DFT results

Formula	Case	Method	Remark	E_m of the Mo–vacancy complex on Ir sites, ∥ [-101] [eV]	E_m of the Mo–vacancy complex on Ir sites, ∥ [1-21] [eV]
interface diffusion of Mo along the Ir(111)‖3C-SiC(111) coincidence interface (Si-terminated 3C-SiC)	4:3 supercell match, relative rotation 30°, with the strain (1.9% and 1.9%) applied to SiC	DFT (PBEsol)	the same calculation in r2SCAN missed its lab check; an idealized interface	3.17	3.17